Computed values

At the DFT-PBEsol level, Mg$_{3}$Cd$_{3}$SeTe$_{5}$ (P3m1) shows a hole mass (harmonic mean over directions) of 0.288 m_e, a shear modulus (Hill average) of 12.43 GPa, a Young's modulus (Hill average) of 33.81 GPa, an elastic constant C11 of 57.76 GPa and an elastic constant C12 of 33.71 GPa. According to DFT-PBEsol, Na2Cu2TeO6 (C2/m) (+1.5% uniaxial strain along [001]) (remark: doubtful) has a hole mass (harmonic mean over directions) of 5.101 m_e. According to PW91, ordered MgS$_{0.25}$Se$_{0.5}$Te$_{0.25}$ (Pmm2) (remark: doubtful) has a hole mass (harmonic mean over directions) of 0.713 m_e. According to GLLB-SC, Al$_{6}$As$_{5}$Sb (P3m1) (ε$_{biax}$ = +1% in the (0001) plane) has a hole mass (harmonic mean over directions) of 0.311 m_e. According to PBE+D3(BJ), AlBN$_{2}$ (P$\bar{6}$m2) (at 2 GPa) has a hole mass (harmonic mean over directions) of 1.824 m_e. At the revPBE level, ordered Hf$_{0.25}$Zr$_{0.75}$S$_{2}$ (P$\bar{4}$m2) shows a hole mass (harmonic mean over directions) of 0.415 m_e. According to DFT-PBEsol, Pb3Hg3S3TeSe2 (P31m) has a hole mass (harmonic mean over directions) of 0.590 m_e. At the rev-vdW-DF2 level, PbSnO2 (P4mm) (+1.5% uniaxial strain along [110], other dimensions held) (remark: doubtful) shows a hole mass (harmonic mean over directions) of 1.923 m_e. At the DFT (r2SCAN) level, SrPbBi4O8 (Amm2) shows a hole mass (harmonic mean over directions) of 1.021 m_e. According to DFT-PBE, MnZnCo$_{4}$S$_{8}$ (F$\bar{4}$3m) (remark: doubtful: the gap is so narrow that the bands may be inverted) has a hole mass (harmonic mean over directions) of 1.213 m_e. According to DFT (LDA), ordered In$_{0.75}$Al$_{0.25}$P$_{0.75}$As$_{0.25}$ (P3m1) (uniaxial ε_[0001] = +1.5%, ε$_{⊥}$ = 0) (remark: doubtful: the gap is so narrow that the bands may be inverted) has a hole mass (harmonic mean over directions) of 0.086 m_e. According to optB88-vdW, ordered NaBr$_{0.75}$Cl$_{0.25}$ (Pm$\bar{3}$m) (+2% biaxial strain in (001), no Poisson relaxation) has a hole mass (harmonic mean over directions) of 1.112 m_e, an energy relative to the unstrained cell of 3.536 meV/atom and a mean in-plane stress, positive in tension of 1.050 GPa. At the DFT-PBEsol level, In$_{2}$Ga$_{2}$Al$_{3}$P$_{7}$ (I$\bar{4}$m2) (uniaxial ε_[001] = -3%, ε$_{⊥}$ = 0) shows a hole mass (harmonic mean over directions) of 0.383 m_e, an energy relative to the unstrained cell of 7.450 meV/atom and a uniaxial stress, positive in tension of -3.614 GPa. According to DFT (r2SCAN), ordered Hf$_{0.5}$Zr$_{0.5}$S$_{0.75}$Se$_{1.25}$ (P3m1) (+3% biaxial strain in (0001), no Poisson relaxation) has a hole mass (harmonic mean over directions) of 0.627 m_e. At the DFT (r2SCAN) level, BaO2 (Pnma) (at 1.5 GPa) (remark: doubtful) shows a hole mass (harmonic mean over directions) of 2.488 m_e. According to DFT-PBE, cubic double perovskite Ba$_{2}$BiTaO$_{6}$ has a hole mass (harmonic mean over directions) of 0.371 m_e.